{"formula": "amorphous In-Ga-O with In:Ga = 1:1", "case": "Ga atom (bonded to 4 O at 1.85 to 1.87 Å), quenched sample no. 5, free of defects", "xc": "r²SCAN with semicore states", "remark": "such values missed their lab check; a learned potential made the glass; the sign means little, as η is near 1", "nuclear quadrupole coupling constant C_Q of ⁷¹Ga [MHz]": -11.5}
{"formula": "amorphous InGaZnO4 quenched at 270 K/ps", "case": "Ga atom (bonded to 5 O; to 4 O without the defect; 3.85 Å from the defect) at an O vacancy with one H 3.0 Å away (charge -1; as H on metal; the missing O was bonded to 1 In, 1 Ga and 1 Zn; the metals nearest to the vacant site are Zn at 1.6 Å, In at 2.0 Å, Ga at 2.5 Å, Zn at 3.1 Å and Zn at 3.5 Å)", "xc": "DFT-r2SCAN", "remark": "such values missed their lab check; a learned potential made the glass; it may ionize in a larger cell; metals trap two of the electrons, and in HSE06 such forms are almost never as stable as charge +1; includes a lasting rearrangement of the glass; the sign means little, as η is near 1", "nuclear quadrupole coupling constant C_Q of ⁷¹Ga [MHz]": -16.5, "quadrupole asymmetry parameter η": 1}